DFT-PBEsol gives a neutral Al vacancy in NiGa2Al in P21/m (24-atom cell) an average outward relaxation of the first-neighbor shell around the defect of 0.185 angstrom and a maximum displacement of a host atom from its unrelaxed position of 0.250 angstrom.
HISS gives Na substituting for Zr in ZrTa3Nb4 in P4/mmm (1 in 4) a mean density of states in a window of roughly ±0.4 eV centred on E_F of 1.073 states/eV per atom.
PET-OMAD-S (machine-learned potential) predicts that Ca6 Hf1 S8 in Fm-3m, #225 has an atomic volume of 23.3 Å3/atom.
DFT-PBEsol predicts that substitutional Ag on the Pd site (Ag_{Pd}) in B1 Cu2 Pd6 in Fm-3m, #225 (1 in 24) (remark: doubtful) has a mean density of states in a window of roughly ±0.4 eV centred on E_F of 0.588 states/eV per atom.
PET-OMat-S (machine-learned potential) gives Cu6 La2 P3 in P-62m, #189 (remark: without LO-TO splitting) a highest-frequency Γ mode without LO–TO splitting of 299 cm^-1.
OFR2 gives In substituting for Si in ε-FeSi in P213 (1 in 16) (remark: doubtful: it includes the strain energy of another functional's geometry) an energy of substitution of 3.63 eV.
rev-vdW-DF2 gives an atomically thin sheet of Br1 I1 S2 Zr1 in P-1, #2 (2 layers) a CBM depth below vacuum of 4.79 eV.
DFT-PBEsol gives a neutral Ga-site vacancy (V_{Ga}) (site 1 of 3) in Al2 As6 Ga5 P1 in I-4m2, #119 (28-atom cell, from the pure elements) a defect formation enthalpy ΔH_f of 3.43 eV.
r²SCAN+rVV10 predicts that a sheet of Ge3S2I2 in C2/m (1 layer) (remark: doubtful) has a directionally averaged hole effective mass (harmonic mean) of 0.124 mₑ.
AM05 gives the (111) surface of Cs2OsCl6 in Fm-3m (11.7 Å film) (remark: doubtful: it includes the strain energy of another functional's geometry) a surface energy of 0.09 J m⁻².
DFT-PBEsol predicts that Al3 Ga1 Mn2 Ni10 in Amm2, #38 has a heat of formation of -0.33 eV/atom.
DFT-PBEsol predicts that N5 Nb2 Zr3(100) in C2/m, #12 (4.6 Å film) has a work function φ of 4.40 eV.